cubic TiRuRhGa in F-43m by r2SCAN meta-GGA -> number of 3d electrons per titanium atom in filled states 2.7, centre of gravity of the occupied Ti 3d states with respect to the Fermi energy -3.07 eV, number of 4d electrons per ruthenium atom in filled states 7.5, centre of gravity of the occupied Ru 4d states with respect to the Fermi energy -2.89 eV, number of 4d electrons per rhodium atom in filled states 8.3, centre of gravity of the occupied Rh 4d states with respect to the Fermi energy -3.64 eV
tetragonal IrCu4Zn4 in I4/mmm by r2SCAN meta-GGA -> number of 5d electrons per iridium atom in filled states 8.6, centre of gravity of the occupied Ir 5d states with respect to the Fermi energy -2.77 eV, number of 3d electrons per copper atom in filled states 9.8, centre of gravity of the occupied Cu 3d states with respect to the Fermi energy -3.35 eV, number of 3d electrons per zinc atom in filled states 10, centre of gravity of the occupied Zn 3d states with respect to the Fermi energy -7.85 eV